DFT results

rev-vdW-DF2 predicts that Cu(acac)2(s) (molecular crystal, space group P21/c, Z = 2 in the primitive cell) has a ρ_calc of 1.630 g/cm^3, a lattice parameter along the unique axis of 4.621 angstrom and a lowest zone-center optical phonon frequency of 36 cm⁻¹.
RPBE//rev-vdW-DF2 predicts that BHCl2 on Mo(111) (remark: the same calculation in rev-vdW-DF2 missed its lab check on binding energies) has a Gibbs free energy change on adsorption (harmonic) at 200 °C and 10 Pa of -0.39 eV, a Gibbs free energy change on adsorption (harmonic) at 300 °C and 10 Pa of -0.13 eV and a Gibbs free energy change on adsorption (harmonic) at 400 °C and 10 Pa of 0.12 eV.
r²SCAN gives the polar o-phase of Hf0.5Zr0.5O2 (space group Pca2_1) doped with W at 6.25% of cation sites and charge-balanced by vacancies on 3.12% of cation sites (zero external stress, one special quasi-random Zr15Hf14W2O64 cell, domain-wall-free switching with interchange of the spacer and polar layers) (remark: the same calculation in r2SCAN+rVV10 missed its lab check; another path to the same state is lower; real films switch at far lower fields) an intrinsic coercive field from the maximum slope of the switching path, forward of 12.5 MV/cm and an intrinsic Ec from the steepest slope of the path (backward) of 9.4 MV/cm.
ωB97M(2)//PBE0-D3(BJ) predicts that the gas-phase reaction GaH3(thf) → GaH3 + THF (thf: tetrahydrofuran) (remark: this method missed its lab check) has a bond dissociation energy at 298 K (as an enthalpy) of 71.9 kJ/mol.
r2SCAN+rVV10 predicts that one V adatom on free-standing monolayer 1H-MoS2 with a 21.8° pentagon-heptagon tilt boundary containing Mo-Mo bonds (TS for passing through the sheet) has a deformation energy of the sheet of 1.79 eV.
r2SCAN with a full core hole predicts that an O atom (neighbours Ga at 1.85 Å (which has 4 O), Zn at 1.87 Å (3 O), In at 2.27 Å (6 O), In at 2.39 Å (6 O); 3.02 Å from the defect) at an O vacancy (charge 0; the missing O was bonded to 2 Ga and 1 Zn; nearest metals Ga at 1.6 Å, Ga at 1.6 Å, Zn at 2.0 Å, Zn at 3.8 Å and In at 3.8 Å) in amorphous-phase InGaZnO4 (broadened by 1 eV, energy scale aligned to the experimental peak of ZnO) (remark: not checked against measurements; a learned potential made the glass) has a cross section at the 1st of 5 maxima in the O K-edge NEXAFS spectrum of 0.95 Mb, a X-ray absorption cross-section σ at the 2nd of 5 O K-edge peaks of 0.87 Mb, a σ_abs at the 3rd of 5 O K-edge peaks of 0.70 Mb, an O K-edge XAS intensity at the top of peak 4 of 5 (as a cross section) of 0.36 Mb and an O K-edge XAS intensity at the top of peak 5 of 5 (as a cross section) of 0.38 Mb.
r²SCAN predicts that an In atom (neighbours O at 2.09, 2.15, 2.24, 2.26, 2.37 and 2.38 Å; nearest metal Ga at 3.11 Å; 5.3 Å from the defect) at an O vacancy (charge +1; the missing O was bonded to 1 In and 2 Ga; nearest metals Ga at 1.7 Å, Ga at 1.9 Å, In at 2.6 Å, Ga at 3.1 Å and Zn at 3.4 Å) in amorphous In-Ga-Zn oxide (In:Ga:Zn = 2:1:2) (remark: not checked against measurements; a learned potential made the glass; this method's Ga and In couplings were 30 to 70% too small in two measured radicals; the isotropic part lacks core polarization; this form is never the stable one in HSE06) has an isotropic hyperfine constant A_iso of ¹¹⁵In of 46.0 MHz, a ¹¹⁵In hyperfine interaction along the principal axis of weakest coupling of 44.2 MHz, an intermediate-magnitude principal value of the ¹¹⁵In hyperfine tensor of 44.4 MHz and a largest-magnitude eigenvalue of the In-115 hyperfine matrix of 49.3 MHz.
r2SCAN+rVV10 gives a free-standing (110) film of 4 cation layers cut from non-polar orthorhombic (Pbcn) HfO2 (indexed on a 4.9 × 5.7 × 5.2 Å cell, with 2 H2O taken up on each face per 39 Å² cell) (remark: not checked against measurements; sensitive to the arrangement of H; the k-mesh can miss a band edge) an average ionization potential of the two surfaces of 7.45 eV, a mean electron affinity of the two faces of 1.92 eV and a computed energy gap (counting any surface states) of 5.5 eV.
transition-state theory on r2SCAN+rVV10 predicts that the reaction Mo(NtBu)2(NMe2)2 → Mo(NtBu)2(NMe2)* + NMe2* (Mo(NtBu)2(NMe2)2 = bis(tert-butylimido)bis(dimethylamido)molybdenum) at a full inhibitor layer of acetic acid (bound by AcOH → C2H3O2* + ½ H2; 7.4 per nm²), less one molecule per cell, on clean W(110) (1.48 nm² surface unit cell, gas-phase pressure of 10 Pa) (remark: not checked against measurements; from a constrained structure, not a true saddle; the inhibitors move aside, over an unknown barrier; with estimated vibrations) has an Arrhenius activation energy at 250 °C, relative to the adsorbed state of 4.35 eV, a log10 of the pre-exponential factor for the reaction from the adsorbed state in s⁻¹ at 250 °C of 9.3, a log10 of the rate constant from the adsorbed state in s⁻¹ at 250 °C of -32.7 and a log10 of the reactive sticking coefficient at 250 °C of -47.6.
PBE0-D3(BJ)//ωB97X-D3(BJ) predicts that the post-reaction complex of the ligand exchange RuF5 + Si2H6 → RuHF4 + SiH3SiH2F in the gas phase (multiplicity = 4) (remark: not checked against measurements) has a relative enthalpy ΔH at 298 K (isolated reactants taken as zero) of -215.4 kJ/mol.
HSE gives wurtzite Ga0.75Sc0.25N with compensating vacancies on 4.17% of the cation sites and compensating vacancies on 4.17% of the N sites (stress-free, one quasi-random Ga34Sc12N46 cell, single domain) (remark: the same calculation in r2SCAN+rVV10 missed its lab check) a 33 component of the piezoelectric strain tensor d of 5.7 pm/V, a 31 component of the piezoelectric strain tensor d of -3.7 pm/V, a 15 component of the piezoelectric strain tensor d of -7.0 pm/V and an effective thin-film piezoelectric constant d33,f, clamped in plane, along c of 3.20 pm/V.
GGA-PBEsol predicts that the asymmetric 87° grain boundary (1 -1 4)/(-1 1 -1) in L10 TiAl (remark: not checked against measurements; sensitive to the k-points) has a γGB of 1.28 J/m².